First-principles data

rev-vdW-DF2 + harmonic transition-state theory gives diffusion of subsurface H toward the Ir(100) surface (1.7 H atoms per nm², from the lowest-energy site 2.15–4.3 Å below the surface to the lowest-energy site up to 2.15 Å below it, without tunneling) (remark: the real surface reconstructs, unlike this one) a log10 of the rate constant in s⁻¹ (200 °C) of 6.6, a log10 of the rate constant in s⁻¹ (300 °C) of 7.6 and a log10 of the rate constant in s⁻¹ (400 °C) of 8.3. transition-state theory on PBE0-D3(BJ) with Lindemann falloff gives the gas-phase reaction AlHI2 → AlI + HI (remark: the same calculation in ωB97M-V missed its lab check on main-group rates) a log10 of the rate constant in s⁻¹ (300 °C, in 100 Pa of N2) of -8.8. rev-vdW-DF2 + harmonic transition-state theory gives migration of atomic hydrogen into the Mo(321) stepped surface (the most weakly bound atom of an adsorbed layer of 14.4 H atoms/nm² (8 per cell), with the others left on the surface, from its most stable site up to 2.15 Å deep to that 2.15 to 4.3 Å deep, no tunneling) (remark: not checked against measurements) a log10 of the rate constant in s⁻¹ (200 °C) of 8.2, a log10 of the rate constant in s⁻¹ (300 °C) of 9.1 and a log10 of the rate constant in s⁻¹ (400 °C) of 9.7. transition-state theory on PBE0-D3(BJ)//ωB97M-V with Lindemann falloff predicts that the gas-phase reaction SiI(CH3)3 → Si(CH2)(CH3)2 + HI (remark: the same calculation in ωB97M-V missed its lab check on main-group rates; the saddle lies below the separated products) has a log10 of the rate constant in s⁻¹ (300 °C, in 100 Pa of N2) of -11.7. transition-state theory on r²SCAN+rVV10 gives the reaction P-O + HF → P-F + H-O of one molecule with one P-O bond in P2O5-SiO2 glass with an atomic ratio Si:P of 8:1 (model composition Si₃₂P₄O₇₄) (for cleavage of one typical 1.55 Å bond between the P under attack (bound to 4 O) and the departing O (bound to 1 P and 1 Si, bond angle 147°)) (remark: not checked against measurements; the glass is a bond-switching model; other bonds change too; may be several orders of magnitude too high; the highest of 3 saddles; the H passes by way of another atom; a higher saddle may lie on the way; no tunnelling or back reaction) a log10 of the rate constant in s⁻¹ (once the molecule is beside the bond, 25 °C) of -11.8 and a log10 of the rate per bond in s⁻¹ (in equilibrium with the gas at 1 bar, 25 °C) of -11.8. rev-vdW-DF2 + harmonic transition-state theory gives inward diffusion of B at the Al/Ni-terminated NiAl(110) surface (1.4 B atoms/nm², from its most stable site up to 2.15 Å deep to that 2.15 to 4.3 Å deep) (remark: not checked against measurements) a log10 of the rate constant in s⁻¹ (200 °C) of 2.1, a log10 of the rate constant in s⁻¹ (300 °C) of 4.0 and a log10 of the rate constant in s⁻¹ (400 °C) of 5.4. transition-state theory on CCSD(T)//PBE0-D3(BJ) with Lindemann falloff predicts that the gas-phase reaction PtO2 → Pt + O2 (remark: the same calculation in ωB97M-V missed its lab check on main-group rates) has a log10 of the rate constant in s⁻¹ (300 °C, in 100 Pa of N2) of -25.9. transition-state theory on ωB97M-V//PBE0-D3(BJ) with Lindemann falloff predicts that the gas-phase reaction Hhfac → CF3CCC(CF3)O + H2O (Hhfac: hexafluoroacetylacetone (enol), hfac: hexafluoroacetylacetonate) (remark: this method missed its lab check on main-group rates) has a log10 of the rate constant in s⁻¹ (300 °C, in 100 Pa of N2) of -17.9.